Computed values

We ran r2SCAN on Ag4AlTe2I3 (space group I-4m2) and found that its r2SCAN electronic dielectric constant is 5.77.
We ran r2SCAN on tetragonal ordered In0.5Al0.5N (space group I-42d) and found that its r2SCAN electronic dielectric constant is 5.58.
We ran r2SCAN on Cu3Cd2Zn2Al3Te8Se2 (space group C2) and found that its r2SCAN electronic dielectric constant is 8.12.
We ran r2SCAN on tetragonal RbK2Tl2In2I7 (space group I4/mmm) and found that its r2SCAN electronic dielectric constant is 4.35.
When monoclinic Ba3Ge2Si2Te (space group Cm) is calculated with r2SCAN, the r2SCAN electronic dielectric constant is 8.98.
We ran r2SCAN on tetragonal thorium titanium oxide ThTiO4 (space group I4_1/a) and found that its r2SCAN electronic dielectric constant is 4.80.
When monoclinic Si16C15N (space group Pm) is calculated with r2SCAN, the r2SCAN electronic dielectric constant is 6.85.
When Li4Cu2AlSn2BS10 (space group P2221) is calculated with r2SCAN, the r2SCAN electronic dielectric constant is 5.43.
When SrCa2Al2N4 (space group Pnna) is calculated with r2SCAN, the r2SCAN electronic dielectric constant is 4.96.
When LaSiBO5 (space group P31) is calculated with r2SCAN, the r2SCAN electronic dielectric constant is 3.27.
We ran r2SCAN on tetragonal Zn3OF4 (space group P-4m2) and found that its r2SCAN electronic dielectric constant is 2.43.
When Ba2ZrTiS6 (space group Cm) is calculated with r2SCAN, the r2SCAN electronic dielectric constant is 8.36.
We ran r2SCAN on La2SiO4Te (space group Pbcm) and found that its r2SCAN electronic dielectric constant is 5.53.
We ran r2SCAN on orthorhombic cesium zirconium titanium arsenide Cs4ZrTiAs4 (space group I222) and found that its r2SCAN electronic dielectric constant is 6.82.
When KInO2 (space group R-3m) is calculated with r2SCAN, the r2SCAN electronic dielectric constant is 3.60.
When hexagonal Li2Ba2AgAsTe2 (space group P6_3/mmc) is calculated with r2SCAN, the r2SCAN electronic dielectric constant is 7.49.